DFT results

LDA run on MgS2O7 (P-1), Sb substituting for Mg (site 1 of 2), 16.7% Sb finished: calculated widest gap near the Fermi level = 2.790 eV, calculated gap between filled and empty levels = 0.716 eV